Calculated properties

With r2SCAN, we obtain for orthorhombic Cs2TiP2 (#72) a lattice parameter a of 7.701 angstrom, a lattice parameter b of 14.20 angstrom and a length of lattice vector c of 6.476 angstrom.

With HSE06, we obtain for Ta_Ba in rhombohedral Ba2LaRuO6 (#148) (1 of 6 replaced) (remark: doubtful) a calculated largest eigenvalue gap in the neighborhood of the Fermi level of 0.798 eV and a calculated gap between the highest occupied and lowest unoccupied levels of 0.798 eV.

Calculations on Ru substituting for Fe in Hf2FeIr (P4/mmm) (1 in 8) with r2SCAN yield a lattice parameter a of 4.532 angstrom, a length of lattice vector c of 3.263 angstrom, an average distance from the dopant site to its 8 nearest neighbors of 2.816 angstrom and a relative change in mean atomic volume of 0.368 %.

With r2SCAN, we obtain for Cd_Au in purple plague (AuAl2) (1 of 8 replaced) a substitutional energy of 2.18 eV.

Calculations on neutral Va_La in cubic LaYOs4 (#216) (48-atom host supercell, chemical potentials taken from the elemental phases) with HSE06 (remark: doubtful: it includes the strain energy of another functional's geometry) yield a ΔE_f of 3.78 eV.

Calculations on neutral Va_S in tetragonal Sr2Sc2Bi2S (#139) (35-site supercell) with HSE06 yield an electronic DOS in a window of about ±0.4 eV centered on the Fermi energy of 0.767 states/eV per atom.

Calculations on NdCoGe2 (Cmcm) with SevenNet-l3i5 (machine-learned potential) yield an average volume per atom of 18.8 Å³ per atom.

Calculations on neutral F_i in orthorhombic HgZn3Te4 (#25) (32-site supercell) with HSE06 yield a calculated largest eigenvalue gap in the neighborhood of the Fermi level of 1.493 eV and a calculated gap between the highest occupied and lowest unoccupied levels of 0.000 eV.

Calculations on Al_Ge in a sheet of germanium selenide (3.7% Al-doped) with HSE06 yield a calculated largest eigenvalue gap in the neighborhood of the Fermi level of 1.817 eV, a calculated gap between the highest occupied and lowest unoccupied levels of 1.817 eV, a M_tot per cell of 1 μ_B and a largest atomic spin magnetic moment of 0.180 μ_B.

With BEEF-vdW, we obtain for Ga2Mg3Bi3 (Fmmm) (remark: doubtful: the cell and its end members may not have kept one structure) a ΔE_mix vs. Pm-3m GaBi3 and Pm-3m GaMg3 of -36.42 meV/atom.

Calculations on Hf_Y in tetragonal YNiAl5 (#123) (16.7% Hf-doped) with r2SCAN yield an electronic DOS in a window of about ±0.4 eV centered on the Fermi energy of 0.301 states/eV per atom.

Calculations on neutral Va_In (site 1 of 2) in monoclinic InGaAlP3 (#6) (24-atom host supercell, chemical potentials taken from the elemental phases) with r²SCAN+SOC yield a ΔE_f of 4.39 eV.

With r2SCAN, we obtain for neutral In_Sc in orthorhombic InScN2 (#26) (32-atom host supercell, chemical potentials taken from the elemental phases) a ΔE_f of 3.65 eV.

Calculations on neutral Va_Ga (next to 8 Ga and 4 Hf) in tetragonal HfZrGa6 (#123) (32-atom host supercell, chemical potentials taken from the elemental phases) with PBEsol yield a ΔE_f of 0.37 eV.

Calculations on the (0001) surface of Pd2TeSe6 (P-31m) (9.7 Å film) with PBEsol yield an electronic DOS in a window of about ±0.2 eV centered on the Fermi energy of 0.393 states/eV per atom.

With HSE12s, we obtain for the (110) surface of MoPd2Ge3 (Pmc21) (10.0 Å film) a calculated energy band gap of 0.00 eV.

Calculations on the (001) facet of monoclinic NaScGe2O6 (#15) (8.0-Å-thick slab) with LDA yield a calculated energy band gap of 1.74 eV.

Calculations on orthorhombic NbAu2 (#65) with HSE12s yield a calculated energy band gap of 0.00 eV.

With optB88-vdW, we obtain for the (110) facet of full-Heusler ScPd2Sn (6.9-Å-thick slab) an electronic DOS in a window of about ±0.2 eV centered on the Fermi energy of 0.476 states/eV per atom.

With vdW-DF-C09, we obtain for the (100) surface of Pt5Ag (Cmmm) (7.9 Å film) (remark: doubtful: it includes the strain energy of another functional's geometry) an E_surf of 2.34 J/m^2.

Calculations on orthorhombic Pd5Au3 (#65) with r²SCAN+rVV10 yield an electronic DOS in a window of about ±0.4 eV centered on the Fermi energy of 1.083 states/eV per atom.

With SG4, we obtain for Pd3Se4 (C2/m) an average volume per atom of 18.7 Å³ per atom.

With HSE06, we obtain for the (001) facet of orthorhombic BaIrAs2 (#63) (4.5-Å-thick slab) an electronic DOS in a window of about ±0.2 eV centered on the Fermi energy of 0.393 states/eV per atom.

With HSE06, we obtain for trigonal LaYZn2In2 (#164) a calculated energy band gap of 0.00 eV.

With rMS-RPBEl, we obtain for the (001) surface of Hf4S (P2/c) (8.6 Å film) (remark: doubtful: it includes the strain energy of another functional's geometry) an E_surf of 1.98 J/m^2.

Calculations on neutral Va_O (site 2 of 3) in orthorhombic trivanadium heptoxide (#59) (supercell size: 40 atoms, chemical potential limit: V-rich) with r²SCAN+D3(BJ) (remark: doubtful: it includes the strain energy of another functional's geometry) yield a ΔE_f of -1.14 eV.

Calculations on H_O in cubic niobium monoxide (#221) (1 of 12 replaced) with LDA (remark: doubtful: it includes the strain energy of another functional's geometry) yield a substitutional energy of 5.15 eV.

Calculations on S_O (site 3 of 3) in orthorhombic Ba4AgAuO6 (#63) (1 of 12 replaced) with HSE06 (remark: doubtful: it includes the strain energy of another functional's geometry) yield a substitutional energy of 1.05 eV.

Calculations on orthorhombic HfSi2C3 (#44) with HSE06 yield a calculated minimum direct band gap of 1.224 eV.

Calculations on Ge substituting for P in P2S5 (C2/c) (1 in 8) with r²SCAN+D3(BJ) yield a M_tot per cell of 1 μ_B and a largest atomic spin magnetic moment of 0.365 μ_B.

With PBEsol, we obtain for a two-dimensional structure of tin disulfide an electron affinity χ of 5.23 eV.

Calculations on the (110) facet of cubic CrIrGa2 (#225) (6.4-Å-thick slab) with PBEsol yield an average nearest-neighbor distance of 2.564 angstrom, a slab thickness between the outermost nuclei of 4.623 angstrom and a minimum distance between any two atoms of 2.509 angstrom.